Computed values

- a Si dangling bond (backed by two O and one Si) near the interface of SiO2 on Si0.75Ge0.25(110) strained to Si, 1.4 Å into the amorphous SiO2 from interface 1, total charge +1, reaction: Si-H → bare Si + H in a nearby bond: DFT-HSE06 (remark: one path at one site in one model; this method missed its lab check) energy of the transition state relative to the neutral passivated site alone and a hole at the valence edge of Si0.75Ge0.25 2.97 eV, energy of the final state relative to the neutral passivated site alone and a hole at the valence edge of Si0.75Ge0.25 2.48 eV
- a Si dangling bond (backed by one Ge, one O and one Si) near the interface of HfO2/SiO2 on Si0.75Ge0.25(001) strained to Si, 0.6 Å into the Si0.75Ge0.25 from interface 1, the upper (001) face of Si0.75Ge0.25 against SiO2, total charge +1, reaction: Si-H → bare Si + H in a nearby bond: DFT-HSE06 (remark: one path at one site in one model; this method missed its lab check) energy of the transition state relative to the neutral passivated site alone and a hole at the valence edge of Si0.75Ge0.25 2.73 eV, energy of the final state relative to the neutral passivated site alone and a hole at the valence edge of Si0.75Ge0.25 1.94 eV